Simulation summary

Q: What does DFT-HSE06 give for the CrRh₂ (001) surface (Cmcm) (slab thickness = 10.5 Å)?
A: The near-Fermi-level density of states (DOS, window half-width ≈ 0.2 eV) is 0.835 states/eV per atom.

Q: What does SOGGA give for a slab model of the (110) surface of BaVS₃ (thickness of about 11 Å, with substitution of the outermost S by Te)?
A: The near-Fermi-level density of states (DOS, window half-width ≈ 0.2 eV) is 0.601 states/eV per atom, the DOS spin polarization near E_F is 72.21 % and the max. atomic spin moment m_s is 0.552 Bohr magnetons.

Task: estimate the r2SCAN+rVV10 result for the MgRuCoGe (110) surface (F-43m) (slab thickness = 18.8 Å).
Answer: near-Fermi-level density of states (DOS, window half-width ≈ 0.2 eV) 0.588 states/eV per atom

Q: What does HISS give for YHfPt₄Ga₂ (P-6m2)?
A: The near-Fermi-level density of states (DOS, window half-width ≈ 0.2 eV) is 0.381 states/eV per atom.

Q: What does DFT-PBEsol give for ScV₄Ru₅ (P4/mmm)?
A: The near-Fermi-level density of states (DOS, window half-width ≈ 0.2 eV) is 1.167 states/eV per atom.

Q: What does DFT-PBEsol give for the (100) surface of Co4Ni3 (Immm) (6.1 Å film)?
A: The near-Fermi-level density of states (DOS, window half-width ≈ 0.2 eV) is 1.142 states/eV per atom, the DOS spin polarization near E_F is -66.34 % and the max. atomic spin moment m_s is 1.908 Bohr magnetons.

Q: What does DFT-HSE06 give for a slab model of the (110) surface of PdNiCu₄ (thickness of about 9 Å, with substitution of the outermost Cu by Au)?
A: The near-Fermi-level density of states (DOS, window half-width ≈ 0.2 eV) is 0.315 states/eV per atom.

Q: What does DFT-PBEsol give for the (10-10) surface of MgSc2Hf (R-3m) (5.5 Å film)?
A: The near-Fermi-level density of states (DOS, window half-width ≈ 0.2 eV) is 1.488 states/eV per atom.

Task: estimate the DFT-r2SCAN result for the La₃Au₄Sn₂ (010) surface (C2/m) (slab thickness = 9.4 Å).
Answer: near-Fermi-level density of states (DOS, window half-width ≈ 0.2 eV) 0.469 states/eV per atom

Task: estimate the DFT-r2SCAN result for the Mg₄TiPt₅ (110) surface (P4/mmm) (slab thickness = 6.2 Å).
Answer: near-Fermi-level density of states (DOS, window half-width ≈ 0.2 eV) 0.466 states/eV per atom

Q: What does HSE12 give for the Pt₂Cu (001) surface (I4/mmm) (slab thickness = 16.7 Å)?
A: The near-Fermi-level density of states (DOS, window half-width ≈ 0.2 eV) is 0.574 states/eV per atom.

Q: What does WC give for the NbRh₅In₄ (110) surface (P4/mmm) (slab thickness = 8.6 Å)?
A: The near-Fermi-level density of states (DOS, window half-width ≈ 0.2 eV) is 0.700 states/eV per atom.

Q: What does optB88-vdW give for the ScHfP₂ (10-10) surface (R-3m) (slab thickness = 6.4 Å)?
A: The near-Fermi-level density of states (DOS, window half-width ≈ 0.2 eV) is 0.688 states/eV per atom.

Task: estimate the rev-vdW-DF2 result for Ti₄CoAl₃ (Cm).
Answer: near-Fermi-level density of states (DOS, window half-width ≈ 0.2 eV) 0.991 states/eV per atom

Task: estimate the DFT-r2SCAN result for the Hf₄Se (100) surface (I-42d) (slab thickness = 16.5 Å).
Answer: near-Fermi-level density of states (DOS, window half-width ≈ 0.2 eV) 0.588 states/eV per atom

Q: What does HISS give for the (100) surface of In2GaTe2Se (I4mm) (8.4 Å film)?
A: The near-Fermi-level density of states (DOS, window half-width ≈ 0.2 eV) is 0.303 states/eV per atom.